DFT results

Crystal & Space group & Functional & Result \\
\hline
cesium neodymium tetraphosphate & P2$_1$ & r²SCAN & elastic constant C$_{44}$ 34.9 GPa; elastic constant C$_{55}$ 26.0 GPa; elastic constant C$_{66}$ 28.9 GPa; elastic constant C$_{15}$ 2.6 GPa; elastic constant C$_{25}$ 9.1 GPa; elastic constant C$_{35}$ -1.3 GPa \\
yttrium scandium tungsten oxide (YScWO$_6$) & P$\bar{3}$1c & r²SCAN & elastic constant C$_{11}$ 303 GPa; elastic constant C$_{12}$ 139 GPa; elastic constant C$_{13}$ 104 GPa; elastic constant C$_{33}$ 177 GPa; elastic constant C$_{44}$ 80.9 GPa; elastic constant C$_{15}$ 18.9 GPa \\
C15 Laves phase BaPd$_2$ & Fd$\bar{3}$m & r²SCAN & elastic constant C$_{11}$ 104 GPa; elastic constant C$_{12}$ 70.6 GPa; elastic constant C$_{44}$ 35.6 GPa \\
CrV2Te6 & C2/m & r2SCAN+rVV10 & elastic constant C$_{11}$ 45.3 GPa; elastic constant C$_{12}$ 25.0 GPa; elastic constant C$_{13}$ 29.4 GPa; elastic constant C$_{22}$ 68.6 GPa; elastic constant C$_{23}$ 26.6 GPa; elastic constant C$_{33}$ 50.7 GPa \\
Ni-Zn compound NiZn$_2$ & Cmcm & r²SCAN & elastic constant C$_{11}$ 165 GPa; elastic constant C$_{12}$ 132 GPa; elastic constant C$_{13}$ 139 GPa; elastic constant C$_{22}$ 210 GPa; elastic constant C$_{23}$ 83.7 GPa; elastic constant C$_{33}$ 208 GPa \\
Ca-Mg-Pd compound Ca$_2$Mg$_3$Pd$_2$ & C2/m & r²SCAN & elastic constant C$_{11}$ 71.5 GPa; elastic constant C$_{12}$ 34.8 GPa; elastic constant C$_{13}$ 30.3 GPa; elastic constant C$_{22}$ 76.0 GPa; elastic constant C$_{23}$ 49.4 GPa; elastic constant C$_{33}$ 77.4 GPa \\
cesium hydrogen selenate & P2$_1$/c & r²SCAN & elastic constant C$_{11}$ 36.2 GPa; elastic constant C$_{12}$ 11.2 GPa; elastic constant C$_{13}$ 9.7 GPa; elastic constant C$_{22}$ 33.8 GPa; elastic constant C$_{23}$ 12.3 GPa; elastic constant C$_{33}$ 18.7 GPa \\
Sr4RhZn3 & Pmm2 & r²SCAN & elastic constant C$_{44}$ 21.0 GPa; elastic constant C$_{55}$ 15.2 GPa; elastic constant C$_{66}$ 15.7 GPa \\